tetragonal ZnPd5Nb (P4/mmm) by LDA (VWN) => density of states within about 0.2 eV of the Fermi level 0.204 states/eV per atom
trigonal Pt3SeS3Te2 (P3m1), +2.4% biaxial strain parallel to (0001) by r2SCAN+D3(BJ) (remark: without LO-TO splitting) => highest zone-center phonon frequency 296 cm⁻¹
rhombohedral PbHgF6 (R-3) by AM05 (remark: without LO-TO splitting) => highest zone-center phonon frequency 494 cm⁻¹
tetragonal CdNi6V (P4/mmm) by PBEsol => bulk modulus 204 GPa
Zr2Ta2Rh (I4/mmm) by r2SCAN+D3(BJ)-ATM => volume 18.5 Å³ per atom
rock-salt stannous telluride, under biaxial strain of +2% in the (111) plane, other dimensions fixed by PBEsol+SOC => energy relative to the unstrained cell 7.696 meV/atom, mean in-plane stress, positive in tension 1.904 GPa
KLiCdSe2 (I-4m2), on the lattice of KLiMgSe2 by HSE06 => calculated smallest direct gap 2.390 eV
Si5Sn (P3m1) by HSE06 => lowest optical phonon at the zone centre (negative if imaginary) 72.72 cm⁻¹
tetragonal Al2TeSe4 (I4/m), -1% uniaxial deformation along [110] by r²SCAN => lowest optical phonon at the zone centre (negative if imaginary) 90.65 cm⁻¹, mean electronic relative permittivity 7.657, long-wavelength refractive index (mean over directions) 2.767
tetragonal Pd3Pt2 (I4/mmm) by SevenNet-l3i5 (machine-learned potential) => elastic constant C44 78.55 GPa, Poisson's ratio (Hill average) 0.365, longitudinal speed of sound in a polycrystal 4.205 km/s, transverse speed of sound in a polycrystal 1.938 km/s, elastic Debye temperature 260.7 K
monoclinic MnGe2I6 (C2/m) by r2SCAN+rVV10 => mean distance from the Mn site to its 6 nearest neighbours 2.912 Å
CdI2-type hafnium(IV) sulfide by r2SCAN+rVV10 => volume 22.2 Å³ per atom
monoclinic ZrHfY4N6 (C2/m) by r²SCAN => shortest distance from N to its first shell of neighbours 2.276 Å, longest distance from N to its first shell of neighbours 2.486 Å
cubic SnY3Sb4 (Pm-3m) by vdW-DF2 => formation energy -0.79 eV per atom
trigonal Sc2O2Se (P-3m1) by r²SCAN => mean electron effective mass 0.77 electron masses
monoclinic Cd2Mg2STe3 (Cm), -1.2% biaxial strain parallel to (001) by DD-r2SCANH => calculated smallest direct gap 2.561 eV
tetragonal InCu3 (I4/mmm) by HSE06 => density of states within about 0.2 eV of the Fermi level 0.225 states/eV per atom, mean Fermi velocity 15.16 10⁵ m/s
cubic SnAu7 (Fm-3m) by HSE06 (remark: without LO-TO splitting) => highest zone-center phonon frequency 138 cm⁻¹
rhombohedral Al2AuBa2 (R-3m) by PBEsol => elastic constant C11 78.68 GPa, elastic constant C12 29.55 GPa, elastic constant C13 2.41 GPa, elastic constant C33 28.40 GPa, elastic constant C44 -6.72 GPa, Drude plasma energy (mean over directions) 3.134 eV
tetragonal BiAuOTe (P4/nmm) by r²SCAN (remark: without LO-TO splitting) => highest zone-center phonon frequency 361 cm⁻¹
cubic Zn2HfMg (Fm-3m) by BEEF-vdW => formation energy -0.12 eV per atom
Ba2VO4 (I4/mmm) by r²SCAN => volume 15.2 Å³ per atom
tetragonal In4Sb3Se (I-42m) by LDA => formation energy -0.13 eV per atom
tetragonal Rh2MoMg (P4/mmm) by LAK => calculated band gap 0.00 eV